Computed values

When the reaction Ga(CH3)3(g) + H* → Ga(CH3)2* + CH4(g) (exchange with a surface group; the molecule's C atom bonds to the surface group's H atom, and the rest of the molecule stays on the surface) at a surface P atom on H-capped GaP(001)-2×2 (one H on each dimer, 1.18 nm² cell) is calculated with RPBE//r2SCAN+rVV10 (remark: not checked against measurements), the activation barrier (from the adsorbed state) is 0.74 eV, the transition-state energy (relative to the separated reactants) is 0.86 eV and the overall barrier (largest rise from any state to a later one, desorption included) is 0.86 eV.
When the reaction Al(dmap)(CH3)2* → Al(CH3)2* + dmap* on Al/Ni-terminated NiAl(110) precovered with 2.4 dmap per nm² (1.64 nm² cell, dmap: 1-dimethylamino-2-propoxide) is calculated with r2SCAN+rVV10//rev-vdW-DF2 (remark: the same calculation in rev-vdW-DF2 missed its lab check on clean surfaces' barriers; the layer has a lower arrangement that the search missed; the layer rearranges into a higher form than its reference, and a lower one may exist; it binds differently on the clean surface), the energy of the transition state less that on the clean surface, both relative to the gas is 1.34 eV.
When Zn randomly substituted for Al in Al in Fm$\bar{3}$m, #225 (12.0 per 100 lattice sites) is calculated with PBEsol, the density of states at the Fermi level is 0.37 states/(eV atom).
When the Va$_\text{Si}$–H$_\text{i}$ pair in β-Si$_3$N$_4$ (net spin 0 μB at charge +1 and 1 μB at charge 0, in a metastable form at charge 0) is calculated with DD-r2SCAN (remark: the same atoms are lower as another defect; such values missed their lab check), the relaxation energy (charge +1, from the geometry of charge 0) is 1.52 eV, the Huang Rhys factor (charge +1, from the geometry of charge 0) is 23, the effective phonon energy (charge +1, along the +1/0 configuration coordinate) is 62 meV, the relaxation energy (charge 0, from the geometry of charge +1) is 1.38 eV, the Huang Rhys factor (charge 0, from the geometry of charge +1) is 19 and the effective phonon energy (charge 0, along the +1/0 configuration coordinate) is 67 meV.
We ran r2SCAN on the point defect Pt$_\text{Zr}$ in monoclinic ZrO$_2$ in P2$_1$/c, #14 (net spin 0 μB at charge 0 and 1 μB at charge -1) (remark: one charge is never the lowest (negative U); this method missed its lab check) and found that its transition level above valence band (0/-1) is 2.71 eV and its transition level below conduction band (0/-1) is 1.44 eV.
We ran RPBE ΔSCF on r2SCAN+rVV10 geometries on a surface Ta atom (bonded to 5 N, and to In of the adsorbate; 0.7 Å below the adsorbate-free surface's top heavy atom) beside reacted InCl3 (split into Cl2In (on Ta) and Cl (on Ta)) on clean (100) facet of the cubic polymorph of TaN (distorted structure) (coverage 0.65 per nm²) (remark: its lab check passed, but had no case like this; the thin slab distorts; the surface is metastable, as it has a lower form; the slab is probably too thin, so it may be 0.4 eV off; its calibration, in a metal, may not carry over; other products may be lower) and found that its core-level Ta 4f7/2 binding energy (from the Fermi level, calibrated to one measured line) is 23.68 eV.
When atomic C on the Si-terminated C49-TiSi2(021) surface (axes a < c < b, 1.2 C atoms/nm², most stable site) is calculated with rev-vdW-DF2 (remark: the real surface would probably be partly covered by its own adatoms), the vibrational frequency of C in the fixed host (lowest of three modes) is 316 cm⁻¹, the vibrational frequency of C in the fixed host (middle of three modes) is 360 cm⁻¹ and the vibrational frequency of C in the fixed host (highest of three modes) is 917 cm⁻¹.
When vacancy-mediated Co diffusion in Ni$_2$Al$_3$ in P$\bar{3}$m1, #164 (on Ni's site, paired with a vacancy of Ni) is calculated with RPBE on r2SCAN geometries (remark: not checked against measurements), the solute-vacancy binding energy (positive if they attract) is 0.03 eV.